Task: estimate the HISS result for monoclinic double perovskite Sr2CrSbO6 in C2/m.
Answer: net magnetization 0.30 μ_B/atom